DFT results

LiNb₂O₄ (Fd3̄m) by r²SCAN -> DOS within ~0.4 eV of EF 0.426 states/eV per atom